First-principles data

Sb2Te2ClI in P3m1 was studied in GLLB-SC, where its hole effective mass (harmonic mean over directions) equals 0.673 m0.
Within PW91, MgRh2Al in Fm-3m is found to have a calculated energy band gap of 0.00 eV.
Al2Ga2P3As in No. 6 (+1.6% uniaxial strain along [100]) was studied in r2SCAN+D4, where its hole effective mass (harmonic mean over directions) equals 0.321 m0.
Within DFT-r2SCAN, FeNiO2F2 in No. 7 is found to have a highest spin moment of any atom of 3.680 μ_B.